Calculated properties

* triclinic La<sub>2</sub>B<sub>4</sub>O<sub>8</sub>BrCl in P1, triclinic: PBEsol+D3 calculated energy gap 4.1 eV